## SrNi₂GaAl in I4̄m2, no. 119
OFR2 results
volume: 17 Å³ per atom